Q: What does AM05 give for Zn3MgO4 [No. 47]?
A: The E_form is -1.73 eV per atom.